Simulation summary

We ran r2SCAN+rVV10//rev-vdW-DF2 on the sublimation 1/2 Ga2(NEt2)2H4(s) → GaC4H12N(g) (molecular crystal, space group P21/c, 2 formula units per primitive cell, hypothetical packing copied from the Al analogue) (remark: the same calculation in rev-vdW-DF2 missed its lab check on differences between like compounds) and found that its energy of sublimation in the static-lattice approximation is 149.0 kJ mol⁻¹ and its subl. enthalpy (298 K, ΔE_static − 2RT approximation) is 144.0 kJ mol⁻¹.

When the sublimation Hf2(C5H12N3)6Cl2(s) → Hf2(C5H12N3)6Cl2(g) (C5H12N3 has SMILES CN(C)C(=[N-])N(C)C) (molecular crystal, space group P-1, Z = 1 in the primitive cell) is calculated with rev-vdW-DF2 (remark: this method missed its lab check on differences between like compounds; this functional's sublimation energies depend on the pseudopotentials), the energy of sublimation in the static-lattice approximation is 252.4 kJ mol⁻¹, the subl. enthalpy (298 K, ΔE_static − 2RT approximation) is 247.4 kJ mol⁻¹, the E(unrelaxed isolated molecule) − E(crystal per molecule) is 264.4 kJ mol⁻¹ and the ΔE_intra (crystal conformation → relaxed gas-phase conformation) is -12.0 kJ mol⁻¹.

We ran r2SCAN+rVV10//rev-vdW-DF2 on solid Al(C3H9As)Br3 (C3H9As has SMILES C[As](C)C) (molecular crystal, SG P21/m, 2 f.u./primitive cell, hypothetical packing modeled on the Ga analog) (remark: the same calculation in rev-vdW-DF2 missed its lab check on differences between like compounds) and found that its energy of sublimation in the static-lattice approximation is 104.6 kJ mol⁻¹ and its heat of sublimation at 298 K is 100.1 kJ mol⁻¹.

When solid Ga(C8H20N3)Cl2 (C8H20N3 has SMILES CN(C)CC[N-]CCN(C)C) (molecular solid with P21/c symmetry, 4-formula-unit primitive cell, idealized ordered version of a disordered crystal) is calculated with r2SCAN+rVV10//rev-vdW-DF2 (remark: the same calculation in rev-vdW-DF2 missed its lab check on differences between like compounds), the energy of sublimation in the static-lattice approximation is 109.0 kJ mol⁻¹ and the subl. enthalpy (298 K, ΔE_static − 2RT approximation) is 104.1 kJ mol⁻¹.

When 1/2 Sn₂F₄(s) → SnF₂(g) (molecules joined by long bonds, space group C2/c, 4 formula units per primitive cell) is calculated with r2SCAN+rVV10//rev-vdW-DF2 (remark: the same calculation in rev-vdW-DF2 missed its lab check on differences between like compounds), the energy of sublimation in the static-lattice approximation is 185.1 kJ mol⁻¹ and the heat of sublimation at 298 K is 181.1 kJ mol⁻¹.

We ran r2SCAN-D4//rev-vdW-DF2 on the sublimation 1/2 Ga2(C5H10N)2H4(s) → GaC5H12N(g) (C5H10N has SMILES C1CC[N-]CC1) (molecular crystal, SG P21/c, 2 f.u./primitive cell) (remark: the same calculation in rev-vdW-DF2 missed its lab check on differences between like compounds) and found that its energy of sublimation in the static-lattice approximation is 149.7 kJ mol⁻¹ and its heat of sublimation at 298 K is 143.7 kJ mol⁻¹.

We ran r2SCAN-D4//rev-vdW-DF2 on the sublimation 1/2 Ga2(C4H7O2)2(Et)4(s) → GaC8H17O2(g) (C4H7O2 has SMILES CC(=O)C(C)[O-]) (hypothetical molecular crystal isostructural with the Al analogue, space group P-1, 2 f.u. per primitive cell, ordered approximation to a disordered crystal) (remark: the same calculation in rev-vdW-DF2 missed its lab check on differences between like compounds) and found that its energy of sublimation in the static-lattice approximation is 118.1 kJ mol⁻¹ and its subl. enthalpy (298 K, ΔE_static − 2RT approximation) is 113.2 kJ mol⁻¹.

We ran PBE0-D4//rev-vdW-DF2 on solid Cu(C10H11O2)2 (C10H11O2 has SMILES CC(C)c1cccc([O-])c(=O)c1) (molecular crystal, SG P21/c, 2 f.u./primitive cell) (remark: the same calculation in rev-vdW-DF2 missed its lab check on differences between like compounds) and found that its energy of sublimation in the static-lattice approximation is 167.2 kJ mol⁻¹, its subl. enthalpy (298 K, ΔE_static − 2RT approximation) is 162.2 kJ mol⁻¹ and its D4 dispersion contribution to the static sublimation energy is 180.7 kJ mol⁻¹.

We ran r2SCAN-D4//rev-vdW-DF2 on solid Zn(C7H10N2)(acac)2 (C7H10N2 has SMILES CN(C)c1ccncc1) (molecular crystal, space group Fdd2, 2 formula units per primitive cell) (remark: the same calculation in rev-vdW-DF2 missed its lab check on differences between like compounds) and found that its energy of sublimation in the static-lattice approximation is 187.7 kJ mol⁻¹, its subl. enthalpy (298 K, ΔE_static − 2RT approximation) is 182.8 kJ mol⁻¹ and its D4 dispersion contribution to the static sublimation energy is 94.9 kJ mol⁻¹.

We ran PBE0-D4//rev-vdW-DF2 on solid C4H9F3Si (SMILES C[Si](C)(C)C(F)(F)F) (molecular crystal, SG P21/m, 2 f.u./primitive cell) (remark: the same calculation in rev-vdW-DF2 missed its lab check on differences between like compounds) and found that its energy of sublimation in the static-lattice approximation is 48.1 kJ mol⁻¹, its heat of sublimation at 298 K is 43.0 kJ mol⁻¹ and its D4 dispersion contribution to the static sublimation energy is 45.6 kJ mol⁻¹.

When solid Ga(PEt3)Cl3 (molecular crystal, SG P21/c, 4 f.u./primitive cell) is calculated with rev-vdW-DF2 (remark: this method missed its lab check on differences between like compounds; this functional's sublimation energies depend on the pseudopotentials), the energy of sublimation in the static-lattice approximation is 124.1 kJ mol⁻¹, the subl. enthalpy (298 K, ΔE_static − 2RT approximation) is 119.1 kJ mol⁻¹, the E(unrelaxed isolated molecule) − E(crystal per molecule) is 132.6 kJ mol⁻¹ and the ΔE_intra (crystal conformation → relaxed gas-phase conformation) is -8.5 kJ mol⁻¹.

When solid Ti(C8H11)Br3 (C8H11 has SMILES Cc1cc[c-](C)c1C) (molecular crystal, SG P-1, 2 f.u./primitive cell) is calculated with r2SCAN+rVV10//rev-vdW-DF2 (remark: the same calculation in rev-vdW-DF2 missed its lab check on differences between like compounds), the energy of sublimation in the static-lattice approximation is 108.5 kJ mol⁻¹ and the heat of sublimation at 298 K is 104.4 kJ mol⁻¹.

When the sublimation 1/2 Al2(C3H7S)6(s) → AlC9H21S3(g) (C3H7S has SMILES CC(C)[S-]) (molecular crystal, space group P-1, 1 formula unit per primitive cell, an ordered model of a disordered crystal) is calculated with r2SCAN+rVV10//rev-vdW-DF2 (remark: the same calculation in rev-vdW-DF2 missed its lab check on differences between like compounds), the energy of sublimation in the static-lattice approximation is 178.4 kJ mol⁻¹ and the subl. enthalpy (298 K, ΔE_static − 2RT approximation) is 173.5 kJ mol⁻¹.

When solid Ru(C14H20Si2) (C14H20Si2 has SMILES C[Si](C)(c1ccc[cH-]1)[Si](C)(C)[c-]1cccc1) (molecular crystal, SG P21/c, 4 f.u./primitive cell, hypothetical packing modeled on the Os analog) is calculated with r2SCAN+rVV10//rev-vdW-DF2 (remark: the same calculation in rev-vdW-DF2 missed its lab check on differences between like compounds), the energy of sublimation in the static-lattice approximation is 119.0 kJ mol⁻¹ and the subl. enthalpy (298 K, ΔE_static − 2RT approximation) is 114.0 kJ mol⁻¹.

When solid Sn(C4H10Se)2Cl4 (C4H10Se has SMILES CC[Se]CC) (molecular crystal, SG P21/c, 2 f.u./primitive cell) is calculated with rev-vdW-DF2 (remark: this method missed its lab check on differences between like compounds; this functional's sublimation energies depend on the pseudopotentials), the energy of sublimation in the static-lattice approximation is 161.9 kJ mol⁻¹, the heat of sublimation at 298 K is 157.7 kJ mol⁻¹, the E(unrelaxed isolated molecule) − E(crystal per molecule) is 173.1 kJ mol⁻¹ and the ΔE_intra (crystal conformation → relaxed gas-phase conformation) is -11.2 kJ mol⁻¹.

When Mo₄F₂₀(s) → Mo₄F₂₀(g) (molecular crystal, space group C2/m, Z = 1 in the primitive cell) is calculated with rev-vdW-DF2 (remark: this method missed its lab check on differences between like compounds; this functional's sublimation energies depend on the pseudopotentials), the energy of sublimation in the static-lattice approximation is 89.6 kJ mol⁻¹, the heat of sublimation at 298 K is 84.6 kJ mol⁻¹, the E(unrelaxed isolated molecule) − E(crystal per molecule) is 108.9 kJ mol⁻¹ and the ΔE_intra (crystal conformation → relaxed gas-phase conformation) is -19.2 kJ mol⁻¹.